At the r2SCAN+rVV10 shifted to the HSE06 gap level, SiOF₂ (Pbcm, #57) shows a n∞ of 1.40, an ε∞ of 1.97, a real refractive index (589 nm) of 1.41, a long-wavelength birefringence of 0.022, an optical anisotropy Δn (589 nm) of 0.023 and a reciprocal dispersive power of 110. According to r2SCAN shifted to the HSE06 gap, delafossite CuGaO2 (R-3m) has a n∞ of 2.13, an ε∞ of 4.55, a real refractive index (589 nm) of 2.21, a long-wavelength birefringence of 0.223, an optical anisotropy Δn (589 nm) of 0.274 and a threshold energy for direct absorption of 1 per micrometer of 4.45 eV. According to r2SCAN+rVV10 shifted to the HSE06 gap, C₁₂H₁₀O₄S₂ (P1̄, #2) has a n∞ of 1.96, an ε∞ of 3.85, a real refractive index (589 nm) of 2.15, a long-wavelength birefringence of 0.743, an optical anisotropy Δn (589 nm) of 1.103 and a threshold energy for direct absorption of 1 per micrometer of 2.82 eV. According to r2SCAN+U+rVV10 shifted to the HSE06 gap, VK₄Cl₆ (P4/mnc, #128) has a n∞ of 1.64, an ε∞ of 2.68, a real refractive index (589 nm) of 1.66, a long-wavelength birefringence of 0.006, an optical anisotropy Δn (589 nm) of 0.006 and a reciprocal dispersive power of 47. At the r2SCAN shifted to the HSE06 gap level, Ir₄PbS₈ (C2, #5) shows a n∞ of 3.68, an ε∞ of 13.5, a real refractive index (589 nm) of 4.36, a long-wavelength birefringence of 0.183, an optical anisotropy Δn (589 nm) of 0.826 and a threshold energy for direct absorption of 1 per micrometer of 1.26 eV. According to r2SCAN+rVV10 shifted to the HSE06 gap, Nd₂LaTl₃Te₆ (C2/m, #12) has a n∞ of 2.94, an ε∞ of 8.66, a real refractive index (589 nm) of 3.41, a long-wavelength birefringence of 0.012, an optical anisotropy Δn (589 nm) of 0.002 and a threshold energy for direct absorption of 1 per micrometer of 2.31 eV. At the r2SCAN+U shifted to the HSE06 gap level, Mn3TiO8 (P63mc) shows a n∞ of 2.47, an ε∞ of 6.12, a real refractive index (589 nm) of 2.62, a long-wavelength birefringence of 0.132, an optical anisotropy Δn (589 nm) of 0.142 and a reciprocal dispersive power of 13. At the r2SCAN shifted to the HSE06 gap+SOC level, strontium astatide (SrAt₂) (P3̄m1, #164) shows a n∞ of 2.06, an ε∞ of 4.26, a real refractive index (589 nm) of 2.17, a long-wavelength birefringence of 0.016, an optical anisotropy Δn (589 nm) of 0.022 and a reciprocal dispersive power of 12. At the r2SCAN+U shifted to the HSE06 gap level, CoIn(BO3)2 (R-3) shows a n∞ of 1.99, an ε∞ of 3.95, a real refractive index (589 nm) of 2.04, a long-wavelength birefringence of 0.143, an optical anisotropy Δn (589 nm) of 0.163 and a reciprocal dispersive power of 25. At the r2SCAN shifted to the HSE06 gap level, SrZnPoO5 (C2/c) shows a n∞ of 2.09, an ε∞ of 4.38, a real refractive index (589 nm) of 2.30, a long-wavelength birefringence of 0.131, an optical anisotropy Δn (589 nm) of 0.189 and a threshold energy for direct absorption of 1 per micrometer of 2.32 eV. At the r2SCAN+rVV10 shifted to the HSE06 gap level, C16H15N3 (P-1) shows a n∞ of 1.87, an ε∞ of 3.51, a real refractive index (589 nm) of 1.96, a long-wavelength birefringence of 0.470, an optical anisotropy Δn (589 nm) of 0.581 and a reciprocal dispersive power of 11. At the r2SCAN+rVV10 shifted to the HSE06 gap level, Rb3PrTb2S6 (C2/m) shows a n∞ of 2.16, an ε∞ of 4.65, a real refractive index (589 nm) of 2.26, a long-wavelength birefringence of 0.098, an optical anisotropy Δn (589 nm) of 0.124 and a reciprocal dispersive power of 15.